First-principles data

At the CCSD(T)//ωB97X-D3(BJ) level, gaseous SiH3(OEt) (name: ethoxysilane) (remark: not checked against measurements) shows a first vertical ionization energy of 10.69 eV and an AIE of 10.06 eV.
At the ωB97M-V//ωB97X-D3(BJ) level, gaseous Sn(OMe)4 (name: tetramethoxotin) (remark: not checked against measurements) shows a first vertical ionization energy of 10.20 eV, an AIE of 9.27 eV, an AEA of 1.16 eV and a VDE of the anion of 2.63 eV.
According to PBE0-D3(BJ)//ωB97X-D3(BJ), gaseous ZnMe(SiMe3) (name: methyl(trimethylsilyl)zinc) (remark: not checked against measurements) has a first vertical ionization energy of 8.06 eV and an AIE of 7.52 eV.
According to PBE0-D3(BJ)//ωB97X-D3(BJ), gaseous Ti(NMe2)2(OH) (name: bis(dimethylamido)(hydroxo)titanium) (remark: not checked against measurements) has a first vertical ionization energy of 6.19 eV and an AIE of 6.02 eV.
At the PBE0-D3(BJ)//ωB97X-D3(BJ) level, gaseous Ge(OH)(hfac) (name: (hexafluoroacetylacetonato)(hydroxo)germanium) (remark: not checked against measurements) shows a first vertical ionization energy of 9.69 eV, an AIE of 8.96 eV, a vertical electron affinity of 1.55 eV, an AEA of 2.24 eV and a VDE of the anion of 2.86 eV.
At the PBE0-D3(BJ)//ωB97X-D3(BJ) level, gaseous Nb(NEt2)3 (name: tris(diethylamido)niobium) (remark: not checked against measurements) shows a first vertical ionization energy of 5.38 eV, an AIE (cation rearranges) of 4.80 eV, an AEA of 0.32 eV and a VDE of the anion of 0.84 eV.
At the r2SCAN-D4//ωB97X-D3(BJ) level, gaseous AlMe2(OPh) (name: dimethyl(phenoxo)aluminium) (remark: not checked against measurements) shows a first vertical ionization energy of 8.03 eV, an AIE of 7.63 eV, an AEA of 0.44 eV and a VDE of the anion of 1.33 eV.
According to B2GP-PLYP-D3(BJ)//ωB97X-D3(BJ), gaseous IrCl2Br2 (name: dibromodichloroiridium) (remark: not checked against measurements; a ground state's spin is unsure) has a first vertical ionization energy of 9.00 eV, an AIE of 8.78 eV, a vertical electron affinity of 3.38 eV and an AEA of 4.30 eV.
According to CCSD(T)//ωB97X-D3(BJ), gaseous InH(OMe) (name: hydrido(methoxo)indium) (remark: not checked against measurements) has a first vertical ionization energy of 7.85 eV, an AIE of 6.97 eV, a vertical electron affinity of 1.41 eV, an AEA of 1.88 eV and a VDE of the anion of 2.18 eV.
At the r2SCAN-D4//ωB97X-D3(BJ) level, gaseous SiCl2(NCO) (name: dichloro(isocyanato)silicon) (remark: not checked against measurements) shows a first vertical ionization energy of 8.96 eV, an AIE of 7.76 eV, a vertical electron affinity of 1.67 eV, an AEA of 2.66 eV and a VDE of the anion of 3.50 eV.
At the PBE0-D3(BJ)//ωB97X-D3(BJ) level, gaseous RuO2H2 (name: dihydridodioxoruthenium) (remark: not checked against measurements; the double hybrid and the other functionals disagree) shows a first vertical ionization energy of 11.06 eV.
At the B2GP-PLYP-D3(BJ)//ωB97X-D3(BJ) level, gaseous InMe(OiPr) (name: isopropoxo(methyl)indium) (remark: not checked against measurements) shows a first vertical ionization energy of 7.22 eV, an AIE of 6.32 eV, a vertical electron affinity of 1.29 eV, an AEA of 1.75 eV and a VDE of the anion of 2.08 eV.
According to ωB97M-V//ωB97X-D3(BJ), gaseous Si(nPr)F3 (name: trifluoro(propyl)silane) (remark: not checked against measurements) has a first vertical ionization energy of 11.72 eV and an AIE of 10.58 eV.
At the r2SCAN-D4//ωB97X-D3(BJ) level, gaseous GeMe2(NMe2) (name: (dimethylamido)dimethylgermanium) (remark: not checked against measurements) shows a first vertical ionization energy of 6.56 eV, an AIE of 5.78 eV, a vertical electron affinity of 0.48 eV, an AEA of 1.18 eV and a VDE of the anion of 1.99 eV.
At the CCSD(T)//ωB97X-D3(BJ) level, gaseous RhCl4 (name: rhodium tetrachloride) (remark: not checked against measurements) shows a first vertical ionization energy of 10.13 eV, an AIE of 9.76 eV, a vertical electron affinity of 4.12 eV, an AEA of 4.75 eV and a VDE of the anion of 5.12 eV.
At the r2SCAN-D4//ωB97X-D3(BJ) level, gaseous AsF4 (name: arsenic tetrafluoride) (remark: not checked against measurements) shows a first vertical ionization energy of 11.56 eV, an AIE of 9.62 eV, a vertical electron affinity of 2.95 eV, an AEA of 4.19 eV and a VDE of the anion of 4.95 eV.